{"compound": "LiF(100)", "system": "ligand transfer F* + SiHCl(CH3)2 → H* + SiFCl(CH3)2, which hands H to a top Li atom (originally bonded to 5 F), 1.18 nm² cell", "method": "ωB97M-V//r²SCAN+rVV10", "remark": "not checked against measurements; a surface atom is also pulled from its site; the product has a lower form", "reaction energy (from the separated reactants to the separated products) [eV]": 3.11, "desorption energy of the gaseous product [eV]": 0.79}
{"compound": "GaAs (space group F-43m) doped with Pb to 1.4×10²¹ cm⁻³ (6.25% substitution of Ga)", "system": "periodic array of neutral dopants, at the undoped r2SCAN lattice, no spin-orbit coupling", "method": "HSE06 on r²SCAN geometries", "remark": "not checked against measurements; unreliable, as the coarse k-mesh may polarize the carriers falsely; its carriers are neither clearly free nor bound", "spin splitting of the valence band edge (minority minus majority) [eV]": 0.045}
{"compound": "Mo", "space_group": "Im3̄m, no. 229", "system": "ordered alloy with Zn substituting for 1 of 16 Mo atoms, neutral Mo15Zn cell of symmetry Pm-3m, in tension along [100], other stresses relaxed", "method": "RPBE", "remark": "not checked against measurements; earlier instabilities weren't tested", "ideal tensile strength (first peak of the true stress) [GPa]": 22.1, "engineering tensile strain at the peak stress [%]": 12.5, "change in the ideal tensile strength from the pure host's [%]": -19.5}
{"compound": "wurtzite AlN", "space_group": "P63mc", "system": "C on N's site next to a vacancy of N, charge +1, Cs symmetry, atom: the defect's C, with 4 Al as neighbours", "method": "r2SCAN", "single-atom (Einstein) wavenumber (stiffest axis, with all other atoms held) [cm-1]": 824, "single-atom (Einstein) wavenumber (middle axis, with all other atoms held) [cm-1]": 770, "single-atom (Einstein) wavenumber (softest axis, with all other atoms held) [cm-1]": 597}